Zr6RhAs2 (P-62m) was studied in r2SCAN meta-GGA, where its free-carrier plasma energy without interband screening equals 3.37 eV, its lowest of the three principal unscreened plasma energies equals 2.43 eV, its lowest plasmon energy equals 17.95 eV, its plasmonic quality factor −ε1/ε2 at 633 nm equals 0.05, its solar absorptance αs (opaque) equals 42 % and its visible light transmittance of a 10 nm film equals 22 %.

Within r2SCAN+rVV10, CaSb2 (Cmcm) is found to have a free-carrier plasma energy without interband screening of 4.75 eV, a lowest of the three principal unscreened plasma energies of 1.52 eV, a lowest plasmon energy of 14.48 eV, a plasmonic quality factor −ε1/ε2 at 633 nm of 0.23, a solar absorptance αs (opaque) of 37 % and a visible light transmittance of a 10 nm film of 32 %.

Within r2SCAN meta-GGA, tetragonal TiRhPt2 (P4/mmm) is found to have a free-carrier plasma energy without interband screening of 4.59 eV, a lowest of the three principal unscreened plasma energies of 4.47 eV, a solar absorptance αs (opaque) of 38 %, a visible light transmittance of a 10 nm film of 8 %, a width of the photon-energy range with hyperbolic dispersion of 0.00 eV and an interband ε2 averaged over 800–2500 nm of 31.

tetragonal Ca2RuAuN (P4/mmm) was studied in r2SCAN meta-GGA, where its free-carrier plasma energy without interband screening equals 4.94 eV, its lowest of the three principal unscreened plasma energies equals 2.85 eV, its lowest plasmon energy equals 2.93 eV, its spectral width of the transmission window above the plasmon equals 0.00 eV, its plasmonic quality factor −ε1/ε2 at 633 nm equals 0.61 and its solar absorptance αs (opaque) equals 34 %.

Within r2SCAN meta-GGA, tetragonal SrGa3Ge (I4mm) is found to have a free-carrier plasma energy without interband screening of 5.25 eV, a lowest of the three principal unscreened plasma energies of 2.34 eV, a lowest plasmon energy of 13.18 eV, a solar absorptance αs (opaque) of 37 %, a visible light transmittance of a 10 nm film of 17 % and a width of the photon-energy range with hyperbolic dispersion of 0.00 eV.

Within r2SCAN meta-GGA, hexagonal CaPd6Al4 (P-6m2) is found to have a free-carrier plasma energy without interband screening of 3.97 eV, a lowest plasmon energy of 15.44 eV, a plasmonic quality factor −ε1/ε2 at 633 nm of 0.43, a solar absorptance αs (opaque) of 38 %, a visible light transmittance of a 10 nm film of 32 % and a width of the photon-energy range with hyperbolic dispersion of 0.00 eV.

Within r2SCAN meta-GGA, Ti3Nb3Sb2 (R32) is found to have a free-carrier plasma energy without interband screening of 3.24 eV, a lowest of the three principal unscreened plasma energies of 3.16 eV, a lowest plasmon energy of 19.03 eV, a solar absorptance αs (opaque) of 41 %, a visible light transmittance of a 10 nm film of 19 % and a width of the photon-energy range with hyperbolic dispersion of 0.00 eV.

monoclinic SrAu2Zn3 (C2/m) was studied in r2SCAN meta-GGA, where its free-carrier plasma energy without interband screening equals 4.59 eV, its lowest of the three principal unscreened plasma energies equals 2.90 eV, its lowest plasmon energy equals 10.07 eV, its plasmonic quality factor −ε1/ε2 at 633 nm equals 0.96, its solar absorptance αs (opaque) equals 26 % and its visible light transmittance of a 10 nm film equals 28 %.

Within r2SCAN meta-GGA, orthorhombic Ba2SrGa2Sn2 (Immm) is found to have a free-carrier plasma energy without interband screening of 2.12 eV, a lowest of the three principal unscreened plasma energies of 0.91 eV, a lowest plasmon energy of 10.58 eV, an onset of interband transitions of 0.43 eV, a solar absorptance αs (opaque) of 56 % and a visible light transmittance of a 10 nm film of 25 %.

Within r2SCAN meta-GGA, tetragonal ScPd5Te (P4/mmm) is found to have a free-carrier plasma energy without interband screening of 2.56 eV, a lowest of the three principal unscreened plasma energies of 2.32 eV, a plasmonic quality factor −ε1/ε2 at 633 nm of 0.13, a solar absorptance αs (opaque) of 41 %, a visible light transmittance of a 10 nm film of 20 % and a width of the photon-energy range with hyperbolic dispersion of 0.00 eV.

Within r2SCAN meta-GGA, tetragonal CaMg4Ga2 (P4_2/mnm) is found to have a free-carrier plasma energy without interband screening of 3.51 eV, a lowest of the three principal unscreened plasma energies of 3.29 eV, a lowest plasmon energy of 11.85 eV, a plasmonic quality factor −ε1/ε2 at 633 nm of 0.48, a solar absorptance αs (opaque) of 31 % and a visible light transmittance of a 10 nm film of 18 %.

tetragonal Hf4RuIr3 (I4/mmm) was studied in r2SCAN meta-GGA, where its free-carrier plasma energy without interband screening equals 4.13 eV, its lowest of the three principal unscreened plasma energies equals 3.88 eV, its lowest plasmon energy equals 15.79 eV, its solar absorptance αs (opaque) equals 42 %, its visible light transmittance of a 10 nm film equals 30 % and its width of the photon-energy range with hyperbolic dispersion equals 0.00 eV.